At the DFT-r2SCAN level, Y<sub>5</sub>Mg<sub>4</sub>Al<sub>4</sub> in #87 shows a permittivity at 633 nm (ε1) of -3.6 and a permittivity at 633 nm (ε2) of 15.

At the DFT-r2SCAN level, NbPd<sub>6</sub>Te in #123 shows a permittivity at 633 nm (ε1) of 3.6 and a permittivity at 633 nm (ε2) of 29.

At the DFT-r2SCAN level, Li<sub>2</sub>CaAl<sub>2</sub>Ge<sub>2</sub> in #166 shows a permittivity at 633 nm (ε1) of 24 and a permittivity at 633 nm (ε2) of 15.

According to DFT-r2SCAN, CaAuIn<sub>6</sub> in #123 has a permittivity at 633 nm (ε1) of -12 and a permittivity at 633 nm (ε2) of 30.

According to DFT-r2SCAN, YMg<sub>11</sub>Au in #12 has a permittivity at 633 nm (ε1) of -18 and a permittivity at 633 nm (ε2) of 22.

At the DFT-r2SCAN level, Rh5ZnGa4 in P4/mmm shows a permittivity at 633 nm (ε1) of 3.7 and a permittivity at 633 nm (ε2) of 16.

At the DFT-r2SCAN level, YNiSiC in #129 shows a permittivity at 633 nm (ε1) of 2.0 and a permittivity at 633 nm (ε2) of 11.

At the DFT-r2SCAN level, Ta2Fe in I4/mmm shows a permittivity at 633 nm (ε1) of -0.26 and a permittivity at 633 nm (ε2) of 32.